Within PET-OMat-S (machine-learned potential), ScB3N4 (P-43m) (P-42m order) (remark: doubtful: a label or description may not fit the structure that was computed) is found to have a configurational energy (P-43m ordering taken as zero) of -0.001 meV/atom.